Calculated properties

PET-OMat-S (machine-learned potential) predicts that LiCoOSe (R3m) has a c11 of 179.9 GPa, a c12 of 62.94 GPa, a c13 of 8.27 GPa, a c33 of 37.88 GPa and a c44 of -14.50 GPa. SevenNet-l3i5 (machine-learned potential) predicts that K₅LiSe₃ (P6̄2m, hexagonal) has a c11 of 34.81 GPa, a c12 of 26.55 GPa, a c13 of 2.15 GPa, a c33 of 41.97 GPa and a c44 of -1.19 GPa. PBEsol predicts that CoNi (Pm-3m) (remark: doubtful: the cell is unstable against strain in DFT) has a c11 of 138.4 GPa, a c12 of 267.7 GPa and a c44 of 157.5 GPa. r²SCAN predicts that MgO₄Pb₃ (P4/mmm, tetragonal) (remark: doubtful: the cell is unstable against strain in DFT) has a c11 of 156.1 GPa, a c12 of 56.26 GPa, a c13 of 19.69 GPa, a c33 of 17.63 GPa and a c44 of -8.50 GPa.